Calculated properties

a columbite CdNb$_{2}$O$_{6}$(110) slab was studied in r2SCAN+rVV10, where its surface energy per unit area equals 1.2 J/m².